1. Hf3Ti3Ru8Sn2 (space group Pm-3m): r2SCAN+rVV10 net magnetic moment μ 0.00 μB/atom
2. monoclinic PbGa$_7$O$_9$F$_7$ (space group P2, #3): r2SCAN+rVV10 volume 11.0 Å³/atom
3. orthorhombic Sn$_2$O (100) surface (space group Ibam, #72): r2SCAN electron work function 4.18 eV
4. KBiSe2 (space group C2/c): r2SCAN+rVV10 static dielectric constant for point-charge screening 14.0
5. orthorhombic Li$_2$GeSe$_2$S (space group Cmc2$_1$, #36): r2SCAN+rVV10 shear modulus 14 GPa, Young's modulus E 37 GPa
6. Ti12Ta6Sn5C12Sb4 (space group P-62m): r2SCAN net magnetic moment μ 0.00 μB/atom
7. Mg8Mo16O55Te (space group P1), (001) surface: r2SCAN surface energy γ 0.21 J m-2
8. rhombohedral Y$_2$Te$_2$S (space group R$\bar{3}$m, #166): r2SCAN bulk elastic modulus 21 GPa